First-principles data

Nb3N4 (Pm-3m) | r²SCAN | V/N: 11.3 Å³/atom
Cs4BaSr3As4O12 (P3, #143) | r²SCAN | ΔE_f: -2.20 eV/atom
K2Pd3Te4 (Fddd), temperature: 300 | Boltzmann equation in r²SCAN | average lattice thermal conductivity at 300 K (r2SCAN): 0.42 W/(m K) | lowest directional κ_L at 300 K (r2SCAN, phonon BTE): 0.22 W/(m K) | lattice thermal conductivity anisotropy ratio κ_max/κ_min at 300 K (BTE, r2SCAN): 2.38 | average frequency-normalised phonon linewidth at 300 K (Boltzmann transport, r2SCAN): 6.00 % | fraction of the phonon thermal conductivity carried by interband tunneling at 300 K (r2SCAN BTE): 22.00 %
BaCaSn6 (P4/mmm, #123) | r²SCAN | total magnetic moment per atom: 0.00 μ_B/atom
Zn2Ni3O8 (R-3m, #166) | r²SCAN+U | density: 5.62 g/cm3 | formation energy with respect to competing phases: 202 meV atom⁻¹
YCoC (P4_2/mmc, #131) | a learned potential, quasi-harmonic to first order, on a structure that the potential relaxed and DFT didn't | coefficient of linear thermal expansion parallel to c at 300 K (machine learning force field): 10.9 10⁻⁶/K
CdCl2-type cadmium bromide | r²SCAN+rVV10 | shear modulus G: 10.6 GPa | Young's modulus (Y): 27.3 GPa
YAgO2 (R-3m, #166) | HSE06 | ΔE_f: -2.37 eV/atom
Mg6PN3 (Ia-3, #206) | r²SCAN | theoretical E_g (direct): 0.98 eV
PdPtSi (P-62m) | PBEsol | ρ_ph(300 K) along the most conductive axis: 16.83 uOhm cm | resistivity anisotropy ρ_max/ρ_min: 1.41 | Ziman resistivity ρ_e-ph at T = 77 K: 4.02 uOhm cm | temperature coefficient of the phonon-limited resistivity at 300 K: 0.357 % per K | Drude scattering time τ at 300 K: 17.1 fs | plasma frequency (PBEsol): 3.71 eV
MgIn2P4 (I-42d, #122) | r²SCAN+rVV10 | bulk modulus K: 61 GPa
LaIn14As (P4/mmm, #123) | r²SCAN+rVV10 | density: 7.21 g/cm3 | cohesion energy: 2.98 eV/atom | DOS(E_F): 0.43 per eV per atom
IrZn2 (I4/mmm, #139) | r²SCAN+rVV10 | net transport spin polarization along the majority-spin direction: 0.00 % | square root of the Fermi-surface average of v_F²: 8.69 10⁵ m/s | minimum directional plasma frequency: 5.53 eV | ρλ product: 12.8 10⁻¹⁶ Ω m² | ρ × λ (best axis): 11.8 10⁻¹⁶ Ω m² | ρ × λ (worst-case axis): 13.3 10⁻¹⁶ Ω m²
CuAu-ordered GaAlN2 (P-4m2, #115), temperature: 300, grain: 20 | r²SCAN | κ_L along the highest-κ direction at 300 K (r2SCAN, BTE): 158.41 W/(m K) | average LTC at 300 K excluding isotope scattering, from r2SCAN Boltzmann transport calculations: 154.69 W/(m K) | 4-phonon to total scattering rate ratio for heat-carrying modes (phonon BTE, r2SCAN, 300 K): 2.1 % | Λ at κ_cum/κ_L = 0.5 (r2SCAN phonon BTE, 300 K): 326.1 nm | r2SCAN phonon thermal conductivity in the a direction at 300 K from Boltzmann transport theory: 158.41 W/(m K) | r2SCAN lattice thermal conductivity κ_L in the b direction at 300 K from the phonon Boltzmann equation: 158.41 W/(m K)
WMoF6 (R-3, #148) | r²SCAN+U+rVV10 | ΔE_f: -2.65 eV/atom
K4GeTe4 (P-43n, #218) | r²SCAN+rVV10 | shear modulus G: 8 GPa | Young's modulus (Y): 20 GPa